| Crystal | Symmetry | Method | Remark | Heat of formation [eV atom⁻¹] | measured |
|---|---|---|---|---|---|
| InGaAl8Sb10 | Cm, No. 8 | PBE+D3(BJ) | doubtful: it includes the strain energy of another functional's geometry | -0.1 | - |
| tetragonal SrTiO3 | I4/mcm | GGA-PBE | - | -3.1 | SrTiO3 (Pm-3m): formation enthalpy -1672.4 kJ/mol (298 K) |